First-principles data

| Formula | Symmetry | Method | Incompressibility [GPa] |
|---|---|---|---|
| As<sub>4</sub>Ca<sub>3</sub> | Fdd2, no. 43 | r2SCAN+rVV10 | 49 |
| Al<sub>2</sub>Ba<sub>2</sub>Mg<sub>15</sub> | R-3m, no. 166 | r²SCAN | 35 |